crystal; symmetry; theory; result
RbAgZrS₃; Cmc2₁; the study of doping limits (r²SCAN, against HSE06's band edges); n-type doping limit (E_CBM − E_F) 0.84 eV
CuTaO₃; C2/m; the study of doping limits (r²SCAN, against HSE06's band edges); "n-type doping limit (E_CBM − E_F) 1.48 eV; p-type pinning energy relative to the VBM 0.76 eV"
Li2SnSe3; Cc; the study of doping limits (r²SCAN+rVV10, against HSE06's band edges); "n-type doping limit (E_CBM − E_F) -0.02 eV; p-type pinning energy relative to the VBM 0.48 eV; minimum of the electron and hole doping limits -0.02 eV"
K₂Ag₂SnTe₄; Fmm2; the study of doping limits (r²SCAN+rVV10, against HSE06's band edges); "n-type doping limit (E_CBM − E_F) 0.40 eV; p-type pinning energy relative to the VBM 0.16 eV"
orthorhombic antiperovskite Sr₃SiO; -; the study of doping limits (r²SCAN, against HSE06's band edges); "n-type doping limit (E_CBM − E_F) -0.46 eV; p-type pinning energy relative to the VBM -0.43 eV"
InNb₃O₉; P2₁; the study of doping limits (r²SCAN, against HSE06's band edges); "n-type doping limit (E_CBM − E_F) 0.25 eV; p-type pinning energy relative to the VBM 2.32 eV"
YInTe₂; R3̄m; the study of doping limits (r²SCAN+rVV10, against HSE06's band edges); "n-type doping limit (E_CBM − E_F) 0.73 eV; p-type pinning energy relative to the VBM -0.92 eV"
LiBaSb; P6₃/mmc; the study of doping limits (r²SCAN, against HSE06's band edges); n-type doping limit (E_CBM − E_F) -0.47 eV
CIPS (CIPS); -; the study of doping limits (r²SCAN+rVV10, against HSE06's band edges); n-type doping limit (E_CBM − E_F) 1.25 eV
CdAlSbTe; R3m; the study of doping limits (r²SCAN+rVV10, against HSE06's band edges); "n-type doping limit (E_CBM − E_F) 0.40 eV; p-type pinning energy relative to the VBM 0.29 eV"
Cu₂MgSnTe₄; I4̄2m; the study of doping limits (r²SCAN+rVV10, against HSE06's band edges); "n-type doping limit (E_CBM − E_F) 0.50 eV; p-type pinning energy relative to the VBM -0.02 eV"
Ag₄ZnSi₂S₇; Cc; the study of doping limits (r²SCAN, against HSE06's band edges); "n-type doping limit (E_CBM − E_F) 1.623 eV; p-type pinning energy relative to the VBM 0.21 eV"